Relaxed structures from a DFT study of these cases:
- a Si dangling bond (backed by two Si and one Ge, a model of the Pb1 centre) with As in place of the Si near the interface of SiO2 on Si0.75Ge0.25(001) strained to Si
- a Si dangling bond (backed by two Si and one Ge, a model of the Pb1 centre) near the interface of SiO2 on Si0.75Ge0.25(001) strained to Si

They can include metastable forms and reference structures, such as a clean host or a free molecule. Learned potentials proposed many of the starting structures, and made any amorphous part.

A periodic cell (AsGe20H5O69Si112), relaxed in r2SCAN:
207
Lattice="10.8886 0 0 0 10.8886 0 0.5327 0.1803 30.2467" pbc="T T T"
O 8.338 2.713 0.249
O 2.827 8.2 0.155
Si 4.419 4.118 0.635
Si 1.67 7.104 0.598
Si 3.947 9.322 0.632
Si 1.295 1.281 0.709
Si 9.155 9.107 0.748
Si 7.26 1.569 0.762
Si 9.455 3.781 0.837
Si 7.466 7.38 0.759
Si 2.828 5.417 1.845
Si 5.594 8.206 1.941
Si 2.838 0.042 1.973
Si 8.335 5.527 1.967
Si 0.109 8.206 1.968
Si 5.695 2.772 2.055
Si 8.302 10.852 2.095
Si 0.059 2.608 2.177
Si 4.227 1.406 3.326
Si 1.515 4.072 3.315
Si 4.218 6.778 3.258
Si 1.482 9.556 3.345
Si 7.013 4.153 3.398
Si 9.713 6.808 3.376
Si 6.864 9.552 3.407
Si 9.624 1.279 3.519
Si 2.888 2.763 4.71
Ge 5.547 5.449 4.743
Si 2.884 8.174 4.653
Si 8.309 8.189 4.71
Si 8.325 2.758 4.78
Ge 0.154 5.411 4.758
Ge 0.135 10.824 4.841
Ge 5.521 10.912 4.788
Ge 1.55 6.835 6.128
Ge 6.957 6.842 6.145
Si 4.167 9.502 6.14
Ge 1.53 1.4 6.151
Ge 6.944 1.411 6.175
Si 4.203 4.081 6.155
Si 9.677 4.06 6.179
Si 9.622 9.479 6.19
Si 5.56 2.757 7.547
Si 2.883 5.449 7.541
Si 8.317 5.431 7.519
Si 5.557 8.196 7.53
Si 11.017 8.153 7.529
Si 2.854 10.875 7.528
Si 8.305 10.887 7.546
Si 0.14 2.729 7.563
Si 4.196 1.381 8.867
Si 9.649 1.37 8.92
Si 1.529 4.074 8.899
Si 6.963 4.083 8.896
Si 4.218 6.832 8.912
Si 9.665 6.792 8.879
Si 1.49 9.515 8.885
Si 6.93 9.536 8.897
Si 8.311 8.161 10.22
Si 2.901 2.74 10.272
Si 8.305 2.746 10.294
Ge 5.589 5.438 10.289
Ge 11.017 5.411 10.275
Si 2.862 8.205 10.276
Ge 5.531 10.91 10.267
Ge 11.007 10.856 10.296
Si 9.607 9.471 11.65
Ge 1.55 1.367 11.673
Ge 6.886 1.418 11.704
Si 4.24 4.069 11.697
Si 9.667 4.065 11.7
Ge 1.523 6.806 11.68
Ge 6.99 6.831 11.697
Si 4.177 9.568 11.688
Si 11.049 2.71 13.032
Si 10.953 8.118 13.03
Si 5.567 8.231 13
Si 8.216 10.817 12.974
Si 2.928 5.439 13.058
Si 8.35 5.431 13.097
Si 2.874 10.911 13.14
Si 5.546 2.784 13.185
Si 9.609 1.277 14.22
Si 1.443 9.45 14.34
Si 1.575 4.048 14.376
Si 4.285 6.876 14.376
Si 6.892 9.52 14.431
Si 7.012 4.127 14.519
Si 9.661 6.792 14.507
Si 4.18 1.424 14.588
Si 10.893 10.774 15.584
Si 8.444 2.652 15.702
Si 2.822 8.15 15.704
Ge 11.119 5.375 15.792
Si 8.284 8.211 15.812
Ge 5.788 5.728 15.851
Ge 5.599 10.92 15.904
Si 2.995 2.99 15.961
O 0.962 1.029 16.271
Si 7.326 1.171 17.148
Si 4.22 4.596 17.095
Si 1.824 6.562 17.126
Si 3.974 9.612 17.096
Si 9.432 9.756 17.096
As 9.922 3.777 17.202
Si 0.692 2.117 17.44
O 2.194 2.745 17.44
Ge 6.948 7.176 17.513
O 3.055 5.619 17.66
O 8.379 10.9 17.654
H 3.026 10.55 17.766
O 5.031 3.975 18.363
O 1.113 7.207 18.439
O 10.012 8.969 18.415
O 6.82 2.013 18.45
Si 5.353 8.575 18.626
O 11.119 1.269 18.738
Si 6.337 3.405 19.12
O 7.567 4.466 19.174
O 9.605 6.423 19.207
Si 10.645 7.676 19.172
Si 8.028 6.019 19.389
O 5.943 9.87 19.471
O 4.773 7.542 19.772
Si 10.891 1.279 20.337
O 5.857 3.103 20.618
O 9.311 1.228 20.738
O 11.057 8.157 20.66
O 0.673 2.636 20.868
O 0.681 10.81 20.927
O 4.63 0.802 21.023
O 7.751 6.338 20.973
Si 5.636 10.429 20.967
O 3.26 3.003 21.228
Si 4.573 7.683 21.38
Si 4.709 2.359 21.468
O 1.586 4.997 21.621
Si 10.928 9.473 21.591
O 7.026 10.932 21.593
O 3.045 7.291 21.723
Si 8.586 0.281 21.849
Si 1.779 3.376 21.775
O 4.94 9.213 21.792
O 9.344 9.738 21.834
O 5.527 6.685 22.21
Si 7.025 6.121 22.411
Si 2.322 6.102 22.547
O 6.994 4.561 22.869
O 5.195 2.548 23.004
O 0.777 9.213 22.996
O 8.749 0.967 23.295
O 1.512 2.845 23.274
O 3.457 5.271 23.349
O 1.323 6.732 23.642
O 7.723 6.976 23.598
Si 6.201 3.515 23.832
H 1.966 3.248 24.022
Si 0.663 8.109 24.168
O 10.019 7.803 24.495
Si 8.086 1.217 24.739
O 7.2 2.571 24.68
O 5.339 4.388 24.892
Si 3.914 5.136 24.883
Si 8.592 7.241 24.937
O 7.181 10.81 25.151
O 2.748 4.212 25.54
O 1.383 8.659 25.487
O 4.032 6.589 25.566
O 8.756 5.834 25.743
O 9.309 1.45 25.77
O 7.943 8.37 25.91
O 5.428 8.844 25.956
H 2.843 10.632 26.106
Si 6.876 9.566 26.155
O 0.756 2.7 26.39
Si 4.53 7.678 26.658
Si 2.147 9.466 26.66
Si 2.033 3.58 26.844
Si 10.153 2.253 26.882
O 9.361 3.632 27.224
Si 8.976 5.212 27.222
O 3.237 8.42 27.293
O 3.115 2.635 27.579
O 5.287 4.17 27.651
O 6.926 10.195 27.654
O 1.626 4.803 27.808
O 5.387 6.852 27.77
O 1.077 9.978 27.765
O 10.181 6.053 27.939
O 5.373 1.463 27.969
O 7.599 5.391 28.041
O 10.349 1.215 28.118
Si 4.57 2.837 28.25
Si 6.019 5.465 28.327
Si 6.157 0.251 28.721
Si 0.584 5.55 28.788
Si 11.024 10.787 28.801
O 9.918 9.765 29.417
O 1.389 6.751 29.511
O 5.105 10.215 29.539
H 7.718 7.328 29.57
O 7.226 0.953 29.7
O 4.428 3.131 29.839
O 10.928 4.47 29.852
O 5.776 5.376 29.935
H 2.355 2.414 29.977
O 0.979 0.349 30.1

A periodic cell (AsGe20H5O69Si112, charge +2), relaxed in r2SCAN:
207
Lattice="10.8886 0 0 0 10.8886 0 0.5327 0.1803 30.2467" pbc="T T T"
O 2.805 8.214 0.142
O 8.329 2.721 0.243
Si 4.389 4.133 0.613
Si 1.642 7.12 0.561
Si 3.934 9.334 0.592
Si 1.266 1.297 0.682
Si 7.246 1.578 0.734
Si 7.437 7.39 0.734
Si 9.129 9.116 0.715
Si 9.441 3.798 0.812
Si 2.799 5.435 1.835
Si 2.821 0.059 1.941
Si 0.081 8.221 1.949
Si 5.57 8.219 1.927
Si 5.673 2.786 2.034
Si 8.308 5.542 1.952
Si 8.286 10.863 2.082
Si 0.049 2.631 2.165
Si 4.189 6.797 3.237
Si 4.203 1.422 3.297
Si 1.489 4.096 3.306
Si 1.461 9.575 3.309
Si 6.986 4.168 3.373
Si 9.686 6.826 3.356
Si 6.841 9.569 3.387
Si 9.603 1.303 3.493
Si 2.855 8.194 4.644
Si 2.867 2.776 4.699
Ge 5.521 5.47 4.73
Si 8.283 8.207 4.703
Ge 5.494 0.044 4.773
Si 8.296 2.778 4.772
Ge 0.123 5.433 4.752
Ge 0.116 10.838 4.823
Ge 1.507 1.411 6.131
Si 4.179 4.101 6.137
Ge 1.516 6.857 6.114
Ge 6.928 6.858 6.131
Si 4.14 9.525 6.122
Ge 6.912 1.43 6.158
Si 9.645 4.085 6.169
Si 9.597 9.502 6.173
Si 11.002 2.742 7.545
Si 5.533 2.782 7.547
Si 2.851 5.468 7.53
Si 8.283 5.454 7.524
Si 5.523 8.215 7.52
Si 10.988 8.177 7.53
Si 2.831 10.893 7.534
Si 8.275 10.91 7.537
Si 4.171 1.406 8.867
Si 9.622 1.394 8.901
Si 1.497 4.088 8.877
Si 6.929 4.105 8.9
Si 9.631 6.82 8.879
Si 4.182 6.852 8.896
Si 1.463 9.53 8.887
Si 6.896 9.557 8.878
Si 8.269 8.194 10.224
Si 2.861 2.767 10.277
Si 8.293 2.77 10.293
Ge 10.985 5.419 10.263
Ge 5.54 5.463 10.296
Si 2.829 8.208 10.286
Ge 5.514 10.933 10.27
Ge 10.971 10.884 10.296
Ge 1.508 1.394 11.673
Ge 6.893 1.434 11.693
Si 4.188 4.095 11.706
Si 9.638 4.096 11.707
Ge 1.495 6.783 11.679
Ge 6.943 6.861 11.689
Si 9.571 9.503 11.651
Si 4.142 9.594 11.67
Si 10.899 8.099 12.988
Si 5.528 8.269 13.003
Si 8.223 10.871 13.025
Si 11.022 2.75 13.069
Si 5.545 2.811 13.135
Si 2.861 5.425 13.128
Si 8.301 5.465 13.095
Si 2.83 10.924 13.128
Si 9.616 1.345 14.299
Si 1.363 9.446 14.273
Si 4.24 6.916 14.374
Si 6.864 9.543 14.434
Si 4.188 1.452 14.503
Si 1.52 4.013 14.499
Si 6.954 4.163 14.499
Si 9.611 6.822 14.5
Si 10.873 10.762 15.597
Si 2.705 8.155 15.692
Si 8.407 2.761 15.752
Ge 5.732 5.762 15.839
Si 8.252 8.251 15.835
Ge 5.582 0.106 15.899
Ge 10.986 5.386 15.873
Si 3.074 2.942 15.976
O 1.203 0.762 16.272
Si 4.012 9.556 16.999
Si 4.192 4.628 17.116
Si 9.404 9.787 17.135
Si 7.318 1.226 17.171
As 9.98 3.68 17.196
Si 1.749 6.56 17.156
O 2.683 2.304 17.511
Ge 6.908 7.18 17.502
Si 1.781 1.001 17.734
O 2.975 5.598 17.663
O 8.36 10.947 17.665
H 2.818 10.682 17.939
O 5.043 4.06 18.377
O 6.772 2.042 18.464
O 1.097 7.266 18.462
O 10 9.02 18.456
Si 5.309 8.579 18.656
O 0.636 0.954 18.835
Si 6.337 3.452 19.131
O 7.602 4.484 19.127
O 9.585 6.467 19.18
Si 10.63 7.719 19.215
Si 8.025 6.037 19.406
O 5.904 9.886 19.436
O 4.694 7.564 19.773
Si 11.069 1.153 20.404
O 9.46 1.088 20.645
O 5.885 3.166 20.633
O 11.053 8.158 20.705
O 0.751 2.583 20.834
O 4.712 0.826 21.022
O 7.755 6.338 20.98
Si 5.681 10.432 20.962
O 0.823 10.751 21.147
O 3.305 2.988 21.224
Si 4.551 7.695 21.401
Si 4.762 2.381 21.49
O 7.125 10.872 21.491
O 1.627 4.975 21.608
Si 10.994 9.413 21.734
Si 8.666 0.26 21.821
Si 1.822 3.357 21.768
O 3.032 7.302 21.775
O 4.97 9.221 21.78
O 9.421 9.727 21.974
O 5.521 6.675 22.169
Si 7.016 6.125 22.423
Si 2.354 6.058 22.57
O 7.01 4.57 22.879
O 5.245 2.546 23.021
O 0.842 9.08 23.114
O 8.735 1.07 23.206
O 1.535 2.819 23.258
O 3.521 5.232 23.329
O 7.67 7.002 23.61
O 1.366 6.607 23.715
Si 6.236 3.524 23.861
H 1.961 3.226 24.02
Si 0.673 7.957 24.263
O 10.018 7.64 24.482
Si 8.123 1.232 24.692
O 7.236 2.587 24.709
O 5.37 4.39 24.918
Si 3.942 5.134 24.881
Si 8.559 7.205 24.95
O 7.236 10.805 25.083
O 2.765 4.223 25.532
O 4.052 6.6 25.54
O 1.313 8.476 25.633
O 9.366 1.428 25.704
O 8.637 5.794 25.758
O 7.991 8.388 25.907
O 5.47 8.845 25.903
H 2.745 10.544 25.983
Si 6.911 9.581 26.11
O 0.763 2.718 26.361
Si 4.578 7.687 26.624
Si 2.138 9.402 26.673
Si 10.17 2.239 26.84
Si 2.038 3.59 26.827
O 9.348 3.595 27.203
Si 8.946 5.17 27.219
O 3.305 8.437 27.293
O 3.105 2.633 27.569
O 6.932 10.229 27.604
O 5.269 4.181 27.653
O 5.448 6.859 27.726
O 1.634 4.806 27.804
O 1.135 9.963 27.82
O 10.17 6.029 27.887
O 5.366 1.477 27.964
O 10.368 1.195 28.075
O 7.609 5.33 28.11
Si 4.555 2.844 28.24
Si 6.021 5.465 28.322
Si 6.158 0.257 28.685
Si 0.571 5.557 28.751
Si 11.024 10.779 28.788
O 9.902 9.76 29.389
O 1.36 6.771 29.481
H 7.68 7.338 29.548
O 5.117 10.208 29.509
O 7.223 0.95 29.683
O 4.399 3.137 29.834
O 10.912 4.496 29.839
H 2.313 2.414 29.928
O 5.73 5.407 29.929
O 0.914 0.358 30.129

A periodic cell (AsGe20H5O69Si112), relaxed in HSE06:
207
Lattice="10.8886 0 0 0 10.8886 0 0.5327 0.1803 30.2467" pbc="T T T"
O 2.832 8.19 0.18
O 8.332 2.712 0.277
Si 4.423 4.123 0.642
Si 1.676 7.095 0.616
Si 1.297 1.269 0.72
Si 3.949 9.313 0.652
Si 7.258 1.564 0.777
Si 7.475 7.377 0.786
Si 9.164 9.107 0.764
Si 9.451 3.776 0.858
Si 2.837 5.417 1.862
Si 2.831 0.027 1.988
Si 8.334 5.521 1.99
Si 0.111 8.197 1.98
Si 5.598 8.2 1.957
Si 5.689 2.767 2.062
Si 8.302 10.849 2.106
Si 0.062 2.599 2.184
Si 4.221 1.401 3.331
Si 1.519 4.065 3.32
Si 4.22 6.776 3.272
Si 7.008 4.146 3.407
Si 9.714 6.804 3.388
Si 1.481 9.544 3.359
Si 6.867 9.548 3.416
Si 9.624 1.276 3.526
Si 2.887 2.758 4.715
Si 2.885 8.168 4.663
Si 8.31 8.186 4.715
Si 8.324 2.754 4.784
Ge 0.157 5.404 4.762
Ge 5.545 5.443 4.752
Ge 0.132 10.817 4.848
Ge 5.518 10.909 4.791
Ge 1.55 6.828 6.133
Ge 6.956 6.838 6.15
Si 4.166 9.498 6.144
Ge 1.528 1.395 6.154
Ge 6.942 1.406 6.177
Si 4.2 4.075 6.161
Si 9.676 4.055 6.181
Si 9.618 9.473 6.196
Si 5.558 2.754 7.547
Si 2.881 5.443 7.544
Si 8.317 5.425 7.519
Si 11.014 8.148 7.528
Si 5.554 8.193 7.531
Si 2.853 10.87 7.529
Si 8.302 10.882 7.547
Si 0.135 2.725 7.564
Si 4.193 1.378 8.863
Si 9.643 1.367 8.917
Si 1.526 4.069 8.897
Si 6.961 4.078 8.891
Si 4.213 6.829 8.91
Si 9.661 6.788 8.876
Si 1.487 9.509 8.88
Si 6.927 9.532 8.895
Si 8.307 8.157 10.213
Si 2.898 2.736 10.264
Si 8.3 2.741 10.288
Ge 5.586 5.434 10.281
Ge 11.014 5.408 10.27
Si 2.856 8.201 10.27
Ge 5.528 10.906 10.262
Ge 11.003 10.851 10.287
Si 9.603 9.466 11.641
Ge 1.546 1.362 11.663
Ge 6.881 1.416 11.701
Si 4.235 4.065 11.687
Si 9.66 4.061 11.689
Ge 1.518 6.804 11.677
Ge 6.985 6.828 11.689
Si 4.169 9.565 11.679
Si 11.042 2.707 13.015
Si 2.925 5.433 13.046
Si 10.946 8.118 13.023
Si 5.557 8.228 12.986
Si 8.214 10.81 12.964
Si 8.343 5.426 13.084
Si 2.869 10.906 13.13
Si 5.537 2.782 13.176
Si 9.609 1.274 14.202
Si 1.438 9.45 14.332
Si 1.566 4.042 14.354
Si 4.278 6.874 14.362
Si 6.881 9.515 14.414
Si 7.004 4.125 14.502
Si 9.649 6.791 14.491
Si 4.17 1.42 14.574
Si 10.883 10.772 15.57
Si 8.439 2.649 15.676
Si 2.817 8.145 15.69
Ge 11.109 5.369 15.765
Ge 5.782 5.728 15.835
Si 8.262 8.2 15.794
Si 2.977 2.984 15.941
Ge 5.59 10.914 15.886
O 0.94 1.013 16.286
Si 7.32 1.17 17.121
Si 4.207 4.59 17.07
Si 1.814 6.554 17.103
Si 3.97 9.605 17.083
Si 9.412 9.747 17.065
As 9.909 3.779 17.171
Si 0.677 2.122 17.432
O 2.178 2.744 17.414
Ge 6.937 7.169 17.507
O 3.044 5.613 17.632
O 8.37 10.898 17.62
H 3.022 10.542 17.749
O 5.027 3.97 18.33
O 6.816 2.019 18.417
O 1.094 7.197 18.409
O 9.998 8.954 18.373
Si 5.342 8.572 18.621
O 11.106 1.31 18.749
Si 6.325 3.401 19.096
Si 10.634 7.675 19.145
O 7.553 4.463 19.163
O 9.595 6.424 19.199
Si 8.024 6.01 19.385
O 5.927 9.867 19.463
O 4.765 7.545 19.769
Si 10.882 1.294 20.345
O 5.833 3.096 20.587
O 11.054 8.174 20.622
O 9.305 1.236 20.751
O 0.66 2.642 20.896
O 0.672 10.819 20.914
O 4.626 0.796 21.017
O 7.756 6.319 20.97
Si 5.629 10.424 20.959
O 3.248 2.99 21.235
Si 4.576 7.683 21.376
Si 4.701 2.353 21.455
O 1.589 4.992 21.644
Si 10.922 9.478 21.565
O 7.023 10.921 21.576
O 3.054 7.279 21.724
Si 8.579 0.274 21.844
Si 1.776 3.373 21.793
O 4.933 9.213 21.786
O 9.34 9.737 21.811
O 5.543 6.7 22.203
Si 7.032 6.12 22.41
Si 2.326 6.103 22.557
O 6.979 4.564 22.872
O 5.201 2.542 22.983
O 0.766 9.21 22.97
O 8.734 0.937 23.298
O 1.518 2.84 23.292
O 3.458 5.279 23.364
O 1.329 6.747 23.642
O 7.74 6.963 23.598
Si 6.193 3.507 23.824
H 1.958 3.251 24.04
Si 0.663 8.124 24.156
O 10.025 7.81 24.497
Si 8.081 1.213 24.739
O 7.196 2.563 24.661
O 5.322 4.355 24.892
Si 3.912 5.127 24.893
Si 8.601 7.246 24.938
O 7.175 10.818 25.176
O 1.385 8.694 25.463
O 2.736 4.221 25.553
O 4.054 6.574 25.576
O 9.309 1.465 25.757
O 8.77 5.85 25.756
O 7.944 8.38 25.899
O 5.432 8.836 25.974
H 2.852 10.64 26.128
Si 6.874 9.567 26.168
O 0.759 2.696 26.404
Si 4.532 7.669 26.667
Si 2.146 9.469 26.657
Si 10.151 2.252 26.878
Si 2.031 3.579 26.856
O 9.364 3.634 27.22
Si 8.983 5.214 27.228
O 3.227 8.408 27.277
O 3.124 2.643 27.583
O 5.307 4.161 27.664
O 6.916 10.192 27.668
O 1.619 4.789 27.83
O 5.38 6.843 27.783
O 1.071 9.968 27.762
O 5.366 1.459 28
O 7.603 5.396 28.041
O 10.186 6.044 27.955
O 10.339 1.198 28.101
Si 4.573 2.84 28.263
Si 6.026 5.461 28.336
Si 6.154 0.246 28.741
Si 0.583 5.54 28.809
Si 11.022 10.782 28.796
O 9.93 9.762 29.434
O 1.397 6.731 29.534
H 7.731 7.315 29.6
O 5.113 10.211 29.567
O 7.225 0.95 29.716
O 4.417 3.15 29.845
O 10.919 4.472 29.875
O 5.788 5.372 29.943
H 2.391 2.403 30.011
O 0.982 0.363 30.083
